{"formula": "(11-20)-oriented rhombohedral ordered Mg0.5Zn0.5S surface", "sg": "R3m, #160", "case": "d_slab = 7.8 Å", "xc": "DFT (PBEsol)", "IP [eV]": 6.24}
{"formula": "ScSnSe2I", "sg": "I-4m2", "case": "(100) surface, 9.0 Å film", "xc": "BLYP", "IP [eV]": 5.31}
{"formula": "Sc2GaN3", "sg": "I4/mmm", "case": "(001) surface, 19.7 Å film", "xc": "DFT (PBEsol)", "IP [eV]": 3.53}
{"formula": "(010)-oriented monoclinic InGa5As6 surface", "sg": "Cm, #8", "case": "d_slab = 12.2 Å", "xc": "DFT-LDA", "IP [eV]": 4.95}